Calculated properties

γ-barium metaphosphate was studied in DFT (r2SCAN), where its Bader volume averaged over Ba sites equals 24.1 Å3, its Bader volume averaged over P sites equals 2.9 Å3 and its Bader volume averaged over O sites equals 16.0 Å3.
Within DFT (r2SCAN), tetragonal La₃Al₂ (P4/mbm) is found to have a Bader volume averaged over La sites of 30.4 Å3 and a Bader volume averaged over Al sites of 33.3 Å3.
Within DFT (r2SCAN), rhombohedral Na₃Y₃US₈ (R-3m) is found to have a Bader volume averaged over Na sites of 9.6 Å3, a Bader volume averaged over Y sites of 14.5 Å3, a Bader volume averaged over U sites of 19.3 Å3 and a Bader volume averaged over S sites of 34.1 Å3.
monoclinic Ag₃TcBr₆Cl₂ (C2/m) was studied in r2SCAN+rVV10, where its Bader volume averaged over Ag sites equals 19.0 Å3, its Bader volume averaged over Tc sites equals 13.9 Å3, its Bader volume averaged over Br sites equals 31.4 Å3 and its Bader volume averaged over Cl sites equals 27.2 Å3.
Within DFT (r2SCAN), tetragonal BaAg₂GeAs (I4mm) is found to have a Bader volume averaged over Ba sites of 25.8 Å3, a Bader volume averaged over Ag sites of 21.5 Å3, a Bader volume averaged over Ge sites of 21.4 Å3 and a Bader volume averaged over As sites of 26.1 Å3.
Within DFT (r2SCAN), Cu2HfTe2Se (C2/m) is found to have a Bader volume averaged over Cu sites of 14.8 Å3, a Bader volume averaged over Hf sites of 14.4 Å3, a Bader volume averaged over Te sites of 34.3 Å3 and a Bader volume averaged over Se sites of 30.5 Å3.
Within r2SCAN+rVV10, monoclinic Rb₂SrUSe₄ (P2/m) is found to have a Bader volume averaged over Rb sites of 29.2 Å3, a Bader volume averaged over Sr sites of 19.4 Å3, a Bader volume averaged over U sites of 21.6 Å3 and a Bader volume averaged over Se sites of 40.4 Å3.
Within DFT (r2SCAN), monoclinic Y₄Au₂In₅ (P2/m) is found to have a Bader volume averaged over Y sites of 16.8 Å3, a Bader volume averaged over Au sites of 27.5 Å3 and a Bader volume averaged over In sites of 30.4 Å3.
Within DFT (r2SCAN), orthorhombic VFe₃Pt₄ (Pmma) is found to have a Bader volume averaged over V sites of 9.4 Å3, a Bader volume averaged over Fe sites of 10.2 Å3 and a Bader volume averaged over Pt sites of 18.0 Å3.
FrTlO (C2/m) was studied in r2SCAN+rVV10, where its Bader volume averaged over Fr sites equals 38.9 Å3, its Bader volume averaged over Tl sites equals 32.3 Å3 and its Bader volume averaged over O sites equals 15.0 Å3.
Within DFT (r2SCAN), orthorhombic YSn (Pnma) is found to have a Bader volume averaged over Y sites of 18.4 Å3 and a Bader volume averaged over Sn sites of 36.6 Å3.
tetragonal YPtGa₃ (I4mm) was studied in DFT (r2SCAN), where its Bader volume averaged over Y sites equals 16.4 Å3, its Bader volume averaged over Pt sites equals 26.0 Å3 and its Bader volume averaged over Ga sites equals 17.1 Å3.
RbGdMgTe3 (Cmcm) was studied in r2SCAN+rVV10, where its Bader volume averaged over Rb sites equals 29.9 Å3, its Bader volume averaged over Gd sites equals 18.9 Å3, its Bader volume averaged over Mg sites equals 7.0 Å3 and its Bader volume averaged over Te sites equals 52.7 Å3.
Within DFT (r2SCAN), orthorhombic Sc₄CoAs (Pnma) is found to have a Bader volume averaged over Sc sites of 13.2 Å3, a Bader volume averaged over Co sites of 32.0 Å3 and a Bader volume averaged over As sites of 31.8 Å3.
MoCoNi (Imm2) was studied in DFT (r2SCAN), where its Bader volume averaged over Mo sites equals 13.5 Å3, its Bader volume averaged over Co sites equals 11.4 Å3 and its Bader volume averaged over Ni sites equals 11.5 Å3.
Within DFT (r2SCAN), trigonal Rb₂GdInO₄ (P-3m1) is found to have a Bader volume averaged over Rb sites of 22.3 Å3, a Bader volume averaged over Gd sites of 14.6 Å3, a Bader volume averaged over In sites of 13.2 Å3 and a Bader volume averaged over O sites of 15.1 Å3.
monoclinic La₂Pt₆As (C2/m) was studied in DFT (r2SCAN), where its Bader volume averaged over La sites equals 19.2 Å3, its Bader volume averaged over Pt sites equals 19.9 Å3 and its Bader volume averaged over As sites equals 15.2 Å3.
Within r2SCAN+rVV10, monoclinic Sn₆SbTe₃S₂ (C2/m) is found to have a Bader volume averaged over Sn sites of 24.4 Å3, a Bader volume averaged over Sb sites of 32.5 Å3, a Bader volume averaged over Te sites of 35.9 Å3 and a Bader volume averaged over S sites of 27.1 Å3.
Within r2SCAN+rVV10, monoclinic C₁₄H₁₇FN₂O₂S (P2₁) is found to have a Bader volume averaged over C sites of 9.3 Å3, a Bader volume averaged over H sites of 6.5 Å3, a Bader volume averaged over O sites of 18.1 Å3, a Bader volume averaged over N sites of 12.3 Å3, a Bader volume averaged over S sites of 15.7 Å3 and a Bader volume averaged over F sites of 15.9 Å3.
monoclinic MgPdTe (C2) was studied in DFT (r2SCAN), where its Bader volume averaged over Mg sites equals 6.5 Å3, its Bader volume averaged over Pd sites equals 22.2 Å3 and its Bader volume averaged over Te sites equals 35.1 Å3.
Sc8CuTe3 (Pm) was studied in DFT (r2SCAN), where its Bader volume averaged over Sc sites equals 16.8 Å3, its Bader volume averaged over Cu sites equals 32.3 Å3 and its Bader volume averaged over Te sites equals 36.7 Å3.
tetragonal Sr₂Pt₃Al₄Ge (P-4m2) was studied in DFT (r2SCAN), where its Bader volume averaged over Sr sites equals 17.9 Å3, its Bader volume averaged over Pt sites equals 34.8 Å3, its Bader volume averaged over Al sites equals 8.5 Å3 and its Bader volume averaged over Ge sites equals 25.8 Å3.
monoclinic CsKGeS₃ (C2/m) was studied in r2SCAN+rVV10, where its Bader volume averaged over Cs sites equals 38.1 Å3, its Bader volume averaged over K sites equals 22.3 Å3, its Bader volume averaged over Ge sites equals 13.3 Å3 and its Bader volume averaged over S sites equals 35.9 Å3.
monoclinic Mg₃MoN₄ (C2/m) was studied in DFT (r2SCAN), where its Bader volume averaged over Mg sites equals 5.0 Å3, its Bader volume averaged over Mo sites equals 11.0 Å3 and its Bader volume averaged over N sites equals 17.8 Å3.
Within DFT (r2SCAN), SrMg (C2/m) is found to have a Bader volume averaged over Sr sites of 27.2 Å3 and a Bader volume averaged over Mg sites of 46.7 Å3.
monoclinic Sr₂As₂O₇ (strontium pyroarsenate) (C2/m) was studied in DFT (r2SCAN), where its Bader volume averaged over Sr sites equals 18.0 Å3, its Bader volume averaged over As sites equals 7.8 Å3 and its Bader volume averaged over O sites equals 18.1 Å3.
Within DFT (r2SCAN), cubic Mg₆ScS₈ (Fm-3m) is found to have a Bader volume averaged over Mg sites of 5.6 Å3, a Bader volume averaged over Sc sites of 9.7 Å3 and a Bader volume averaged over S sites of 29.6 Å3.
tetragonal La₂RuPd (P4/mmm) was studied in DFT (r2SCAN), where its Bader volume averaged over La sites equals 21.4 Å3, its Bader volume averaged over Ru sites equals 25.3 Å3 and its Bader volume averaged over Pd sites equals 25.9 Å3.
Within DFT (r2SCAN), Nd4PdO7 (P-1) is found to have a Bader volume averaged over Nd sites of 16.5 Å3, a Bader volume averaged over Pd sites of 17.3 Å3 and a Bader volume averaged over O sites of 13.9 Å3.
Within DFT (r2SCAN), TaRuRhPt (Pmmm) is found to have a Bader volume averaged over Ta sites of 12.0 Å3, a Bader volume averaged over Ru sites of 14.8 Å3, a Bader volume averaged over Rh sites of 14.9 Å3 and a Bader volume averaged over Pt sites of 17.3 Å3.
MgFe2O4 (Cmcm) was studied in r2SCAN+U, where its Bader volume averaged over Mg sites equals 4.8 Å3, its Bader volume averaged over Fe sites equals 7.4 Å3 and its Bader volume averaged over O sites equals 12.1 Å3.
Within DFT (r2SCAN), NpPN (Cmcm) is found to have a Bader volume averaged over Np sites of 17.1 Å3, a Bader volume averaged over P sites of 19.6 Å3 and a Bader volume averaged over N sites of 11.1 Å3.